First-principles data

compound	space group	system	method	remark	formation energy [eV]
TiNb4WC4	P-1	neutral Nb vacancy (site 1 of 2), 30-atom cell, from the pure elements	r2SCAN+SOC	doubtful: it includes the strain energy of another functional's geometry	4.25
W2SSe3	P3m1	neutral tungsten self-interstitial, 48-atom cell, μi = μi(pure element)	LAK	doubtful: it includes the strain energy of another functional's geometry	5.99
Sc3InN4	Cmmm	neutral indium-on-scandium antisite (site 3 of 3), 32-atom cell, μi = μi(pure element)	GGA-PBEsol	-	4.54
Mg3NiIn3Ge2	P31m	neutral Ge-on-Mg antisite, 27-atom cell, from the pure elements	GGA-PBEsol	-	0.74